Computed values

* C20H20N10NiO2S4 [P-1]: r²SCAN+rVV10 me* 8.30 m_e
* CuGa2Se3Cl [Cm, #8]: r²SCAN+rVV10 me* 0.22 m_e